IrPdBe2 (Fm-3m, cubic); isotropic Eliashberg theory in PBEsol; superconducting Tc within the isotropic approximation to Eliashberg theory: 0.0 K